Computed values

crystal	space group	system	theory	remark	result	measured
InGaO3	R-3	(0001) surface plane, 4.7 Å film	DFT (LDA)	-	EA 4.25 eV	-
Sr3ZrSn2O9	Cmmm	-	PW91	-	electron band mass 0.29 m₀	-
NbWTi2O8	Pm	neutral Vac(Ti) center (site 1 of 2), 24-atom cell	DFT (r2SCAN)	-	mean radial displacement of the defect's first coordination shell (positive outward) 0.153 Å; maximum host-atom displacement Δr_max 0.266 Å	-
Na3SbS4	I-43m	(001) surface, 10.7 Å film	DFT (r2SCAN)	-	surface energy per unit area 0.28 J m⁻²	-
Pt6TaGeSi	P-6	-	DFT (PBE)	doubtful: it includes the strain energy of another functional's geometry	formation energy -0.41 eV/atom	-
TiTaCN	R3m	neutral Vac(Ta) center, 28-atom cell	r2SCAN+SOC	-	density of states within about 0.4 eV of the Fermi energy 0.261 states/eV per atom	-
Cs2TeCl6 (cesium hexachlorotellurate)	Fm-3m	Mo(Te) center, 1 in 4	PBE0	-	computed E_gap (HOMO-LUMO) 2.507 eV; net spin magnetic moment per cell 2 μ_B; largest local spin magnetic moment μ_spin 1.675 μ_B	-
HfTiNbN3	I4mm	(110) surface plane, 6.6 Å film	RPBE	-	density of states within about 0.2 eV of the Fermi energy 0.422 states/eV per atom	-
MgZn2Cd2O5	Cm	-	PBE+D3(BJ)	-	electron band mass 0.13 m₀	-
Ce2IrFeSi2	P-4m2	-	DFT (r2SCAN)	doubtful	total magnetic moment per atom 0.25 Bohr magnetons per atom	-
tetragonal tin monophosphide	-	(110) surface plane, 13.5 Å film	DFT (PBEsol)	-	surface energy per unit area 0.59 J m⁻²	-
α-magnesium metal	-	(10-10) surface plane, 11.0 Å film	DFT (PBEsol)	-	WF 3.66 eV	Mg (hcp, P63/mmc): work function = 3.66 eV
ScBN2	P3m1	-	PET-MAD-S 1.6 (machine-learned potential)	-	largest normal-mode wavenumber at the simulation cell's Brillouin-zone center 1242 cm⁻¹	-
ordered In0.5Ga0.5Sb	P3m1	(11-20) surface plane, 4.5 Å film	DFT (PBE)	-	surface energy per unit area 0.28 J m⁻²	-
Sr2AsF	P4/mmm	under -3% of biaxial strain in the (001) plane (on the ordered crystal's own axes)	DFT (PBEsol)	-	a-axis lattice constant 4.848 Å; unit-cell parameter c 4.104 Å	-
ScYAlN3	P3m1	-	DFT (r2SCAN)	-	computed minimum direct energy gap 1.872 eV	-